First-principles data

Task: estimate the PBEsol + dilute-defect thermodynamics result for CaSi (space group Cmcm) (Si excess of 0.2 at.%) (remark: the same calculation in r2SCAN missed its lab check on diffusion in compounds; a lower path may exist).
Answer: effective activation energy at 300 °C of diffusion by the Si antisite-vacancy pair, formation plus migration (along c) 1.16 eV and effective activation energy at 300 °C of diffusion by the Si interstitial, formation plus migration (along c) 1.58 eV

Task: estimate the r2SCAN + dilute-defect thermodynamics result for PdSi (space group Pnma) (0.2 at.% excess Pd) (remark: this method missed its lab check on diffusion in compounds; a lower path may exist).
Answer: effective activation energy at 300 °C of diffusion by the Si antisite-vacancy pair, formation plus migration (along b) 5.77 eV and effective activation energy at 300 °C of diffusion by the divacancy, formation plus migration (along b) 2.35 eV

Task: estimate the r2SCAN + dilute-defect thermodynamics result for Pd2Si (space group P-62m) (Si excess of 0.2 at.%) (remark: this method missed its lab check on diffusion in compounds; a lower path may exist; the crystal distorts easily, so it may depend on the cell).
Answer: effective activation energy at 300 °C of diffusion by the Si antisite-vacancy pair, formation plus migration (along c) 2.69 eV

Task: estimate the PBEsol + dilute-defect thermodynamics result for YSi (space group Cmcm) (Si excess of 0.2 at.%) (remark: the same calculation in r2SCAN missed its lab check on diffusion in compounds; a lower path may exist).
Answer: effective activation energy at 300 °C of diffusion by the Si antisite-vacancy pair, formation plus migration (along c) 2.31 eV, effective activation energy at 300 °C of diffusion by the divacancy, formation plus migration (along c) 5.18 eV and effective activation energy at 300 °C of diffusion by the Si interstitial, formation plus migration (along c) 2.49 eV

Task: estimate the PBEsol + dilute-defect thermodynamics result for ScSi (space group Cmcm) (Si excess of 0.2 at.%) (remark: the same calculation in r2SCAN missed its lab check on diffusion in compounds; a lower path may exist).
Answer: effective activation energy at 300 °C of diffusion by the Si antisite-vacancy pair, formation plus migration (along c) 2.51 eV